Computed values

[PBE] TiAuLi2 (P4/mmm): average DOS within approximately ±0.2 eV of the Fermi level = 0.711 states/eV per atom, Fermi velocity averaged over the Fermi surface = 2.999 10⁵ m/s, DOS spin polarization near E_F = -3.81 %, largest atomic spin magnetic moment = 1.067 μ_B
[PBEsol] HfTeF2 (P4/mmm): c = 5.472 Å, mass density = 6.199 g cm⁻³, mean nearest-neighbour distance = 2.223 Å, shortest Hf–neighbor distance in the first coordination shell = 2.052 Å, first-shell Hf bond distance (max.) = 2.052 Å
[Stillinger-Weber (force field)] MoTe2, sheet, +4% biaxial strain in its plane: strain energy = 36.00 meV atom⁻¹, average in-plane stress (tensile positive) = 3.591 N/m
[HSE06@PBE] BiSeBr (Pnma, no. 62): calculated E_g = 2.2 eV [lab value: optical gap 1.54 eV (light polarised E perpendicular to c)]
[PBEsol] Ni2Ge (P63/mmc), at 6 GPa: average DOS within approximately ±0.2 eV of the Fermi level = 0.577 states/eV per atom
[TPSS] CsInOS (Pmm2): hole conductivity effective mass (directional harmonic mean) = 1.204 mₑ
[PET-OMat-S (machine-learned potential)] CoFePt2 (P4/mmm, no. 123) (remark: not the ground state): ΔE_f = -0.2 eV per atom
[PBE] TaNbO5 (Pmc21), -4.5% uniaxial strain along [100]: CBM effective mass = 0.63 mₑ